Simulation summary

According to r2SCAN, ZnAu<sub>6</sub> [R-3m] has an Im ε<sub>inter</sub> at ħω = 3 eV of 5.9 and an Im ε<sub>inter</sub> at ħω = 5 eV of 4.6.

At the r2SCAN shifted to the HSE06 gap level, Cu2FeSiS4 [Pmn21] shows a RI (long-wavelength limit) of 2.55, an electronic contribution to the dielectric constant of 6.48, a 589 nm refractive index of 2.75, a birefringence Δn at long wavelengths of 0.094, a 589 nm birefringence of 0.144 and an energy at which direct absorption first reaches 1 per micrometre of 2.61 eV.

At the r2SCAN+U level, MnLi<sub>3</sub>O<sub>4</sub> [Pmn2<sub>1</sub>] shows an enthalpy of formation of -2.0 eV atom⁻¹.

At the r2SCAN level, Ni<sub>5</sub>SrGe<sub>3</sub> [Cmcm] shows a g(E<sub>F</sub>) of 0.48 per eV per atom.

According to r2SCAN, Au<sub>4</sub>Rb<sub>6</sub>F [P4/mnc] has a number of 4p electrons per rubidium atom in filled states of 6.0, a barycentre of the filled part of the Rb 4p band referenced to the Fermi energy of -12.98 eV, a number of 5d electrons per gold atom in filled states of 9.9, a barycentre of the filled part of the Au 5d band referenced to the Fermi energy of -4.06 eV, a number of 2p electrons per fluorine atom in filled states of 5.8 and a barycentre of the filled part of the F 2p band referenced to the Fermi energy of -5.69 eV.

According to r2SCAN+rVV10, C<sub>14</sub>H<sub>12</sub>BNO<sub>8</sub> [P-1] has an enthalpy of formation of -0.6 eV atom⁻¹.

At the r2SCAN level, K2RuTe3O12 [R-3m] shows a cell volume per atom of 14 Å³/atom.

At the r2SCAN level, Nb4Ir5Sb5 [I-4] shows an electron DOS mass m<sub>de</sub> of 1.0 mₑ, a conduction band effective density of states N<sub>c</sub> at 300 K of 2.6e+19 cm⁻³, an energy difference between the first and second conduction bands of 0.55 eV, a m<sub>h</sub> of 0.99 mₑ, a hole DOS mass m<sub>dh</sub> of 2.7 mₑ and a 300 K effective density of valence-band states N<sub>V</sub> of 1.1e+20 cm⁻³.